{"formula": "Tl₃Ti gate on amorphous HfO₂", "xc": "DFT-r2SCAN", "remark": "a learned potential made the glass; this method failed a lab check: effective work function on HfO₂", "effective work function of the metal on the dielectric [eV]": 3.69}
{"formula": "P3₁21 AlAsO₄(0001)/P3̄m1 Er₂O₂Se(0001)", "xc": "r2SCAN+rVV10", "separation work [J/m2]": 1.27, "shortest film–substrate distance [Å]": 1.73, "interface dipole [eV]": 0.540}
{"formula": "F-43m ScPtSb(110) on Fm-3m Xe(110)", "xc": "r2SCAN+rVV10", "separation work [J/m2]": 0.227, "shortest film–substrate distance [Å]": 3.27, "interface dipole [eV]": 1.07}
{"formula": "Pm-3m YPd3(100) on Pnma BaH2(001), fit 2", "xc": "r2SCAN+rVV10", "shortest film–substrate distance [Å]": 1.73, "interface dipole [eV]": 3.32}